MoSi2 (molybdenum disilicide) (space group I4/mmm, No. 139), cleavage through a sheet of Re on Mo sites in the (001) plane, C11b structure, 2.44 Re per nm² or 1 per 4 primitive cells of the plane, neutral cell, cut between atomic planes 1.33 Å apart, with Si outermost on both sides by PBEsol on rescaled r2SCAN geometries (remark: not checked against measurements) → change in rigid work of separation per Re atom relative to the pure crystal -0.20 eV, maximum traction under rigid separation (estimated at the r2SCAN peak-traction opening) 36.1 GPa, relative change in peak traction compared with the pure crystal, estimated at the r2SCAN peak opening 0.6 %